- ScAuZnAl, (110) thin film, approximately 9 Å thick: rMS-RPBEl work function Φ 4.03 eV
- Cd₃S₂Se (101̄0) surface (space group P6₃mc), 3.6 Å thick: CHGNet 0.3.0 (machine-learned potential) surface energy σ 0.15 J m⁻²
- Ti₂AlC (112̄0) surface (space group R3m), 6.1 Å thick: DFT-HSE06 work function Φ 3.09 eV
- cristobalite-type germania (space group P4₁2₁2), neutral vacancy on the Ge sublattice, supercell of 24 atoms, under oxygen-rich conditions: SevenNet-l3i5 (machine-learned potential) defect formation enthalpy ΔHf 6.46 eV
- Cd₅ZnS₄Se₂ (space group Pmm2), Hg at the Cd position (next to 2 S and 2 Se), substituted fraction x = 1/20: DFT-r2SCAN cell length a 4.138 angstrom, length of lattice vector b 12.52 angstrom, unit-cell edge length c 5.896 angstrom, average of the 4 shortest interatomic distances from the doping site 2.617 angstrom, change in average atomic volume 0.109 %
- yttrium tetraboride (YB₄) (space group P4/mbm), In at the Y position, substituted fraction x = 1/8: EV93 DOS near EF (about ±0.4 eV) 0.130 states/eV per atom
- InGa₄P₄As (space group Cm): SCAN+rVV10 (remark: doubtful: it includes the strain energy of another functional's geometry) ΔEf -0.39 eV atom⁻¹
- BaAuGa₂, (001) thin film, ~14 Å thick, indexed on the ordered crystal's axes, outermost Ga replaced by Al: DFT-PBEsol theoretical VBM–CBM gap 0.00 eV